* PtB, (11-20) film, about 9 Å thick: PBEsol a-axis length 5.315 Å, unit-cell parameter b 5.595 Å, average distance from each atom to its closest neighbor 1.992 Å, thickness between the outermost atoms 7.524 Å
* Mn4GeS8 in R-3m: r2SCAN a-axis length 6.942 Å, lattice parameter c 17.89 Å